Relaxed structures from a DFT study of antisite disorder in Al3Y (P63/mmc); long-range order parameter 0.75, where 1 is ordered and 0 random

They can include metastable forms, forms that only their symmetry keeps from distorting, and reference structures, such as a clean host or a free molecule. Many lattices were held, and may come from another functional. Learned potentials proposed many of the starting structures, and made any amorphous part.

A periodic cell (144 Al and 48 Y atoms), relaxed in PBEsol with the lattice free:
192
Lattice="6.1464 10.7643 9.3572 6.1535 -10.7801 9.3705 12.3648 0.0018 -9.4098" pbc="T T T"
Al 10.969 -0.727 -5.929
Al 13.895 -0.745 -5.911
Al 12.395 1.809 -5.887
Al 12.327 -1.456 -3.55
Al 10.927 1.001 -3.559
Al 12.263 3.609 -3.574
Al 14.146 -4.617 -3.503
Al 7.651 0.95 -3.474
Al 13.73 0.982 -3.535
Al 15.23 3.724 -3.537
Y 15.386 -1.836 -3.374
Y 9.223 -1.565 -3.272
Y 11.284 -4.259 -2.886
Al 9.399 1.131 -1.286
Al 12.263 1.8 -1.255
Al 13.902 4.419 -1.274
Al 13.901 -6.129 -1.183
Al 15.69 -4.004 -1.163
Al 11.124 -1.027 -1.181
Al 17.266 -0.89 -1.214
Al 13.708 -0.535 -1.225
Y 15.558 1.706 -1.201
Al 6.24 1.939 -1.188
Al 10.749 4.341 -1.243
Al 15.35 6.821 -1.189
Al 17.051 -6.332 -1.138
Al 9.094 -3.889 -1.114
Al 13.255 -3.11 -1.068
Al 7.315 -0.67 -1.137
Al 16.937 4.448 -1.12
Al 4.542 -0.742 -1.049
Al 11.125 -4.417 0.737
Y 15.517 9.036 0.921
Y 9.221 -1.784 1.025
Y 15.384 -1.823 1.001
Al 7.705 1.045 0.951
Al 9.246 3.524 1.032
Al 17.185 -9.767 1.127
Al 15.618 -7.021 1.096
Al 14.147 -4.621 1.133
Al 17.172 0.61 1.136
Al 10.853 0.835 1.051
Al 13.673 0.778 1.123
Al 4.616 0.884 1.069
Al 15.478 3.713 1.101
Al 10.522 6.044 1.093
Al 14.177 6.114 1.103
Al 18.743 9.315 1.088
Al 18.552 -7.178 1.23
Al 8.104 -4.675 1.212
Al 17.095 -4.574 1.225
Al 3.651 -2.16 1.176
Al 18.53 -1.844 1.209
Al 12.308 -1.693 1.155
Al 1.491 1.028 1.163
Y 18.498 3.293 1.224
Y 12.383 3.528 1.181
Al 16.867 6.135 1.171
Al 6.238 -1.286 1.344
Y 6.021 3.639 1.268
Y 12.476 -7.217 1.364
Y 12.323 7.113 3.091
Y 6.167 -3.617 3.318
Al 6.149 1.263 3.298
Y 15.394 -8.988 3.412
Al 10.59 -6.027 3.408
Y 15.393 1.689 3.364
Al 10.634 4.536 3.383
Al 7.917 4.591 3.44
Al 14.017 4.561 3.416
Al 20.195 4.63 3.402
Al 13.775 9.899 3.421
Al 12.352 -9.315 3.532
Al 17.077 -6.305 3.511
Al 19.917 -6.297 3.523
Al 14.338 -6.176 3.512
Al 7.895 -6.128 3.471
Y 12.488 -3.676 3.476
Al 15.661 -3.744 3.492
Al 18.54 -3.676 3.542
Al 3.07 -3.637 3.506
Al 9.304 -3.559 3.524
Al 17.072 -1.067 3.504
Al 19.888 -1.065 3.525
Al 4.505 -0.977 3.477
Al 10.809 -0.956 3.505
Al 13.691 -0.886 3.481
Al 18.488 1.316 3.481
Al 12.259 1.484 3.472
Y 9.209 1.747 3.47
Al 4.199 4.618 3.472
Al 16.93 4.608 3.456
Y 18.603 7.342 3.513
Al 7.79 -1.014 3.595
Y 3.149 1.793 3.571
Y 15.424 7.235 3.7
Y 9.112 7.534 3.876
Y 12.328 -7.085 5.65
Y 6.049 3.244 5.577
Y 6.178 -7.098 5.746
Y 18.669 3.398 5.723
Al 7.62 5.864 5.709
Al 9.24 -6.775 5.786
Al 14.184 -4.706 5.829
Al 4.502 -4.561 5.784
Al 17.045 -4.622 5.812
Al 20.035 -4.534 5.834
Al 7.857 -4.399 5.764
Al 10.655 -4.411 5.8
Al 18.472 -1.851 5.815
Al 6.233 -1.777 5.774
Al 9.293 -1.789 5.844
Al 12.235 -1.731 5.795
Al 4.842 0.585 5.836
Al 7.613 0.626 5.807
Al 19.791 0.641 5.821
Al 10.858 0.675 5.828
Al 13.667 0.749 5.794
Al 17.029 0.729 5.806
Al 9.084 3.593 5.826
Al 21.656 3.82 5.792
Y 12.046 8.957 5.824
Al 11.123 -9.746 5.948
Al 15.483 -7.282 5.93
Y 15.354 -1.898 5.912
Y 12.18 3.429 5.873
Y 15.462 3.838 5.855
Y 10.696 6.119 5.874
Y 21.618 -1.733 6.005
Y 4.738 6.239 5.993
Al 13.738 6.334 6.013
Y 8.761 7.642 7.768
Y 9.257 -8.753 8.029
Al 7.488 4.449 7.988
Al 10.622 -6.121 8.131
Al 15.447 -4.021 8.12
Y 6.188 -3.598 8.14
Al 9.216 -3.604 8.093
Al 7.712 -0.95 8.11
Al 10.765 -0.935 8.119
Al 13.56 -0.844 8.1
Al 17.115 -0.807 8.117
Y 21.505 1.814 8.07
Al 13.987 -6.417 8.163
Al 7.726 -6.151 8.219
Y 12.356 -3.642 8.192
Al 19.815 -0.783 8.168
Al 23.405 -0.435 8.176
Al 6.221 1.498 8.16
Al 12.218 1.515 8.217
Y 15.3 1.638 8.226
Al 18.428 1.618 8.198
Y 9.209 1.745 8.208
Al 7.604 10.306 8.21
Al 6.198 -8.785 8.268
Y 18.477 -3.608 8.298
Al 16.948 4.279 8.337
Al 13.91 4.495 8.264
Al 10.304 4.654 8.345
Al 5.568 7.812 8.377
Y 12.255 7.211 8.664
Y 15.349 -1.859 10.28
Y 7.525 6.393 10.282
Al 10.41 -4.618 10.437
Al 18.496 -1.533 10.411
Al 9.036 -7.006 10.541
Al 14.012 -4.701 10.48
Al 12.268 -1.57 10.457
Al 7.556 0.628 10.545
Al 13.663 0.801 10.538
Al 17.07 0.812 10.516
Al 19.863 0.784 10.484
Al 15.478 3.669 10.541
Al 7.63 -4.547 10.626
Y 9.26 -1.837 10.572
Al 10.863 0.787 10.564
Y 12.275 3.556 10.571
Al 9.129 3.681 10.57
Al 10.47 6.015 10.654
Y 12.138 -3.646 12.6
Al 17.032 -0.867 12.662
Al 13.669 -0.77 12.804
Al 12.295 1.592 12.841
Al 9.045 -3.717 12.949
Al 10.927 -0.833 12.922
Y 9.18 1.736 12.93
Al 10.595 4.549 12.875
Y 15.422 1.843 12.958
Al 12.52 -1.737 15.246
Al 15.346 -0.84 15.187
Al 10.934 0.806 15.194
Al 13.543 1.013 15.207

A periodic cell (144 Al and 48 Y atoms), relaxed in PBEsol with the lattice free:
192
Lattice="-9.3682 5.2404 9.4035 -6.1762 10.6014 -9.4042 -12.5815 -10.7024 -4.6631" pbc="T T T"
Al -17.37 0.816 -12.941
Al -15.779 1.442 -10.867
Al -14.259 4.328 -10.734
Al -17.188 -1.065 -10.584
Y -21.903 1.749 -10.608
Al -16.978 4.37 -10.512
Al -18.602 1.548 -10.414
Al -14.326 0.939 -8.7
Y -12.447 3.644 -8.574
Al -17.04 0.373 -8.362
Al -15.416 3.58 -8.436
Al -22.007 3.623 -8.257
Al -14.293 6.039 -8.268
Al -14.17 -4.602 -8.209
Al -17.036 -4.237 -8.23
Al -15.016 -1.989 -8.177
Al -18.769 -1.769 -8.224
Al -12.375 -1.206 -8.152
Al -20.098 0.909 -8.18
Al -10.556 1.103 -8.169
Al -9.335 3.632 -8.241
Al -10.751 6.06 -8.214
Al -8.015 6.113 -8.211
Al -6.201 9.099 -8.17
Al -17.199 5.887 -8.147
Y -9.411 8.959 -8.133
Al -17.87 2.903 -8.029
Al -12.691 1.405 -6.774
Y -19.917 4.154 -6.28
Y -15.663 1.715 -6.079
Al -15.537 -3.875 -5.991
Al -14.105 4.388 -5.974
Y -12.54 7.154 -5.997
Al -14.17 -6.248 -5.885
Y -12.449 -3.431 -5.911
Al -20.168 -0.985 -5.893
Al -13.916 -0.776 -5.885
Al -10.932 -0.541 -5.858
Y -21.952 1.568 -5.868
Al -8.834 1.833 -5.945
Al -8.044 4.477 -5.937
Al -21.674 6.829 -5.881
Al -9.526 6.753 -5.892
Y -6.328 7.032 -5.942
Al -7.425 9.94 -5.885
Al -11.252 10.002 -5.942
Y -16.923 -1.28 -5.776
Al -18.721 1.362 -5.783
Al -22.964 4.438 -5.837
Al -15.516 6.753 -5.794
Al -13.958 9.909 -5.817
Al -16.917 4.429 -5.74
Y -18.538 7.168 -5.676
Y -11.083 3.753 -5.643
Al -12.948 1.467 -4.232
Al -14.88 -2.469 -3.784
Y -9.324 -2.014 -3.759
Y -6.068 3.782 -3.772
Y -9.359 9.044 -3.833
Al -13.935 -4.746 -3.714
Al -17.139 -4.103 -3.733
Y -24.964 3.508 -3.676
Al -8.14 6.077 -3.66
Al -9.466 -7.325 -3.585
Al -10.801 -4.765 -3.571
Al -12.322 -1.257 -3.572
Al -7.704 0.777 -3.607
Al -20.444 5.964 -3.582
Al -23.276 6.129 -3.571
Al -15.683 -6.774 -3.496
Al -8.054 -4.715 -3.532
Al -18.877 -1.824 -3.492
Al -6.3 -1.58 -3.495
Al -15.014 0.136 -3.454
Al -20.259 0.678 -3.461
Al -10.472 0.928 -3.474
Al -4.947 0.939 -3.476
Al -8.987 3.22 -3.496
Al -21.783 3.563 -3.519
Al -3.075 3.833 -3.505
Al -13.962 5.978 -3.473
Al -10.892 6.305 -3.523
Y -21.665 8.828 -3.518
Y -15.542 8.78 -3.47
Al -12.462 8.984 -3.516
Al -18.576 9.181 -3.495
Al -14.004 11.475 -3.477
Al -11.145 11.463 -3.549
Al -23.562 0.732 -3.434
Al -17.526 0.676 -3.389
Y -15.267 3.19 -3.385
Al -16.788 5.925 -3.432
Y -12.646 -7.149 -3.298
Y -18.741 3.455 -3.296
Y -11.907 3.673 -2.515
Y -12.422 -3.44 -1.373
Al -14.682 -1.448 -1.382
Y -18.655 7.067 -1.35
Y -15.538 -4.561 -1.273
Al -10.514 -1.061 -1.252
Al -23.317 4.407 -1.253
Al -21.827 6.81 -1.261
Y -6.51 6.863 -1.29
Al -9.454 7.557 -1.344
Al -9.436 -3.791 -1.194
Y -6.319 -3.534 -1.161
Al -7.842 -0.698 -1.196
Y -12.716 0.699 -1.229
Y -6.851 2.219 -1.174
Al -4.506 4.58 -1.195
Al -11.037 9.769 -1.171
Al -19.967 9.861 -1.243
Y -18.937 -3.773 -1.096
Al -17.404 -1.107 -1.126
Al -20.158 -0.98 -1.123
Al -23.636 -0.79 -1.125
Al -5.105 -0.574 -1.132
Al -24.986 1.725 -1.115
Y -3.203 1.849 -1.117
Al -16.973 4.445 -1.082
Al -20.46 4.496 -1.101
Y -9.271 4.796 -1.057
Al -15.556 6.894 -1.119
Al -13.817 9.747 -1.125
Al -17.259 9.82 -1.117
Al -12.439 12.062 -1.094
Al -18.677 12.211 -1.087
Al -14.384 15.152 -1.101
Al -18.81 1.372 -1.044
Y -21.826 1.713 -1.009
Y -12.448 7.041 -0.997
Y -15.539 12.346 -1.014
Al -14.29 4.507 -0.946
Al -17.569 -6.471 -0.791
Al -9.92 1.853 -0.837
Y -15.854 1.568 -0.724
Al -13.442 -6.519 -0.24
Y -21.976 -1.952 1.089
Al -6.413 -1.456 1.133
Al -17.042 6.128 1.137
Al -13.924 -4.202 1.23
Al -12.461 -1.559 1.164
Al -1.399 0.881 1.186
Al -5.065 0.993 1.174
Y -12.445 3.509 1.161
Y -15.514 8.893 1.243
Al -12.42 9.057 1.227
Al -13.758 11.442 1.226
Y -9.415 -1.891 1.327
Y -15.575 -1.727 1.315
Al -20.223 0.502 1.266
Al -17.546 0.45 1.338
Al -7.933 0.92 1.304
Y -18.74 3.34 1.261
Y -6.106 3.843 1.332
Al -10.755 5.96 1.313
Al -8.024 6.044 1.296
Al -14.213 6.077 1.26
Y -9.378 8.775 1.336
Al -20.499 -4.568 1.361
Al -17.199 -4.443 1.399
Al -18.851 -2.03 1.355
Al -11.005 0.828 1.415
Al -15.637 3.721 1.355
Al -13.859 0.842 1.458
Al -9.265 3.386 1.504
Al -18.835 1.19 3.545
Al -17.017 4.504 3.524
Al -15.524 6.866 3.496
Al -13.708 9.968 3.509
Al -22.001 -3.706 3.596
Al -20.3 -1.207 3.568
Al -17.445 -1.241 3.604
Al -13.791 -0.737 3.617
Al -11.018 -0.711 3.617
Y -15.754 1.636 3.593
Al -9.415 1.646 3.637
Al -6.427 1.79 3.643
Al -14.208 4.45 3.615
Al -9.39 6.709 3.595
Y -12.468 7.085 3.567
Al -18.806 -4.317 3.673
Al -12.455 1.754 3.665
Al -10.843 4.324 3.658
Al -7.953 4.331 3.738
Al -13.865 0.886 5.914
Al -10.972 0.961 5.932
Al -9.438 3.497 5.925
Al -10.805 6.071 5.948
Y -12.592 3.639 6.068
Y -6.367 3.551 6.29
Al -10.846 4.552 8.33

A periodic cell (144 Al and 48 Y atoms), relaxed in PBEsol with the lattice free:
192
Lattice="0.0379 0.0528 -14.0224 -12.4735 -11.0031 0.0772 -12.2556 10.7515 -0.007" pbc="T T T"
Y -2.835 -1.78 -13.275
Y -18.543 3.469 -13.012
Y -12.396 -7.493 -12.896
Al -14.124 -4.796 -12.903
Al -7.828 -4.542 -12.905
Y -15.595 -2.03 -12.862
Y -12.363 -2.05 -12.892
Al -5.998 -1.82 -12.942
Y -9.075 -1.749 -12.858
Al -23.326 0.355 -12.861
Al -19.854 0.496 -12.867
Al -17.143 0.624 -12.918
Al -13.808 0.623 -12.891
Al -11.002 0.671 -12.888
Al -4.626 0.837 -12.913
Al -1.313 0.791 -12.941
Al -7.632 6.037 -12.876
Al -15.533 -7.28 -12.823
Al -16.969 -4.859 -12.793
Al -10.902 -4.68 -12.813
Al -18.535 -1.818 -12.794
Al -7.497 0.979 -12.848
Y -12.333 3.45 -12.803
Al -5.952 3.504 -12.815
Al -9.113 3.663 -12.828
Al -15.499 3.95 -12.8
Al -10.7 6.143 -12.763
Al -13.833 6.167 -12.849
Al -12.167 8.871 -12.747
Al -9.377 -6.744 -12.538
Y -21.566 -2.164 -12.533
Al -16.374 6.497 -11.923
Al -18.495 1.61 -10.797
Y -21.51 1.578 -10.738
Y -15.381 1.781 -10.68
Al -9.481 -3.89 -10.611
Y -4.337 -1.217 -10.58
Al -7.387 -0.725 -10.581
Al -1.298 -0.642 -10.568
Al -12.412 1.342 -10.596
Al -6.068 1.693 -10.565
Al -7.589 4.288 -10.608
Al -10.614 4.466 -10.557
Al -8.977 6.615 -10.612
Al -17.053 -6.483 -10.456
Al -14.02 -6.448 -10.542
Al -15.526 -4.023 -10.455
Y -12.495 -3.712 -10.519
Al -13.89 -0.989 -10.481
Al -11.011 -0.988 -10.5
Al -19.772 -0.858 -10.451
Y -9.326 1.631 -10.534
Y -2.983 1.875 -10.468
Al -14.019 4.728 -10.494
Al -14.214 7.525 -10.485
Al -12.392 -9.216 -10.448
Al -7.705 -6.485 -10.435
Y -18.558 -3.705 -10.404
Al -23.323 -0.823 -10.44
Al -17.082 -0.8 -10.433
Al -17.056 4.25 -10.417
Al -11.463 7.549 -10.368
Y -6.534 -3.726 -10.289
Y -10.858 -6.572 -9.653
Al -16.224 6.515 -8.752
Y -21.532 -2.136 -8.484
Y -9.179 -1.776 -8.316
Y -12.311 3.26 -8.326
Al -9.196 3.609 -8.262
Al -10.434 5.971 -8.34
Al -8.42 -4.799 -8.214
Al -6.149 -1.51 -8.241
Al -13.894 0.627 -8.165
Al -11.061 0.578 -8.185
Al -7.595 0.829 -8.198
Al -4.797 0.829 -8.213
Al -23.095 0.991 -8.192
Y -17.468 1.629 -8.163
Al -15.355 3.912 -8.177
Al -7.803 6.132 -8.181
Al -12.003 9.259 -8.235
Al -13.174 -7.773 -8.095
Al -15.734 -7.197 -8.076
Al -16.894 -4.769 -8.08
Al -18.547 -1.622 -8.107
Al -1.206 0.727 -8.129
Al -20.57 3.12 -8.141
Al -18.288 4.768 -8.144
Y -13.768 -4.877 -8.04
Al -10.957 -4.17 -7.988
Y -15.577 -1.937 -8.05
Al -12.451 -1.857 -8.044
Al -20.277 0.498 -7.959
Y -6.194 3.576 -8.048
Y -13.243 6.404 -7.851
Y -2.945 -1.565 -7.821
Al -11.297 -6.42 -6.344
Y -6.311 -3.643 -6.173
Al -7.76 -6.268 -5.868
Al -9.353 -3.589 -5.895
Al -7.713 -0.864 -5.854
Al -5.022 -0.815 -5.877
Al -23.009 -0.661 -5.929
Al -6.252 1.525 -5.869
Y -9.37 1.776 -5.854
Al -17.058 4.158 -5.894
Al -10.907 4.532 -5.932
Al -8.147 4.725 -5.871
Al -15.414 6.831 -5.923
Al -12.357 -9.179 -5.846
Al -16.935 -6.411 -5.771
Y -18.661 -3.79 -5.793
Al -13.751 -0.951 -5.758
Al -17.332 -0.908 -5.785
Al -10.937 -0.939 -5.799
Al -12.427 1.484 -5.805
Y -3.033 1.703 -5.835
Al -14.091 4.329 -5.781
Y -9.968 7.471 -5.78
Al -12.988 8.938 -5.844
Al -14.123 -6.509 -5.673
Al -15.544 -4.014 -5.746
Al -20.264 -1.118 -5.715
Al -18.677 1.488 -5.555
Y -15.48 1.57 -5.619
Y -21.632 2.002 -5.544
Y -12.392 -3.709 -5.327
Al -12.613 6.479 -4.799
Al -2.904 -1.151 -4.425
Al -16.874 6.11 -3.906
Al -0.97 0.601 -3.678
Y -6.251 3.521 -3.66
Y -9.738 -5.439 -3.64
Al -7.638 0.742 -3.561
Al -15.616 -7.29 -3.476
Al -17.015 -4.881 -3.477
Y -15.524 -2.017 -3.464
Al -18.575 -1.811 -3.458
Al -6.104 -1.775 -3.53
Al -11.015 0.733 -3.458
Al -4.866 0.745 -3.541
Al -9.3 3.705 -3.511
Al -7.903 6.135 -3.531
Al -11.636 8.963 -3.532
Y -12.454 -7.455 -3.363
Al -14.345 -4.937 -3.423
Y -9.238 -1.881 -3.372
Al -12.39 -1.581 -3.407
Al -22.963 0.446 -3.352
Al -20.074 0.511 -3.419
Al -17.265 0.597 -3.358
Al -13.801 0.699 -3.378
Y -12.414 3.484 -3.383
Al -15.598 3.653 -3.402
Al -7.094 -4.317 -3.261
Al -21.247 -2.271 -3.283
Y -18.594 3.427 -3.332
Al -10.519 6.062 -3.281
Al -14.422 5.95 -3.112
Al -9.298 -8.13 -2.585
Al -3.032 -2.476 -2.235
Y -12.549 -3.906 -1.446
Y -2.92 1.665 -1.353
Al -4.845 -0.78 -1.258
Al -1.013 -0.85 -1.338
Al -12.129 -9.483 -1.163
Al -7.937 -6.068 -1.175
Y -18.648 -3.831 -1.153
Al -13.89 -0.949 -1.155
Al -10.999 -0.899 -1.155
Al -18.805 1.329 -1.16
Y -9.34 1.753 -1.181
Y -12.404 7.008 -1.199
Al -17.119 -6.581 -1.089
Al -14.253 -6.503 -1.115
Al -15.64 -4.113 -1.136
Al -22.969 -1.303 -1.085
Al -20.115 -1.128 -1.087
Al -17.258 -1.023 -1.14
Al -7.519 -0.53 -1.143
Al -12.461 1.491 -1.103
Y -15.603 1.741 -1.095
Al -6.101 1.829 -1.097
Al -7.703 4.412 -1.126
Al -10.608 4.489 -1.079
Al -10.753 -6.421 -1.036
Al -9.633 -3.873 -1.029
Al -7.115 -3.063 -1.024
Al -14.065 4.365 -1.036
Al -9.217 6.981 -1.045
Y -16.842 5.894 -0.918
Al -21.675 1.924 -0.112
